Simulation summary

uncovered TiN(100) vs. amorphous Si3N4 functionalized with NH2 at 4.3/nm² and NH at 4.3/nm², initial uptake of bis(ethylcyclopentadienyl)ruthenium after the inhibitor acetylacetone (enol) (100 Pa; a full layer wherever it stays), precursor pressure of 10 Pa by transition-state theory on r²SCAN+rVV10 (no better than guessing on published processes) (remark: this method missed its lab check on sticking probabilities; first steps on ideal surfaces, not a film's selectivity; one patch of a glass that a learned potential made; the slab has a lower form; this approach missed its lab check on selectivity; uptake on Si3N4 is rough; uptake on TiN(100) is rough) -> decimal log of the ratio of uptake rates on TiN(100) and on Si3N4 at 150 °C -67.1, decimal log of the ratio of uptake rates on TiN(100) and on Si3N4 at 250 °C -54.2, decimal log of the ratio of uptake rates on TiN(100) and on Si3N4 at 350 °C -45.4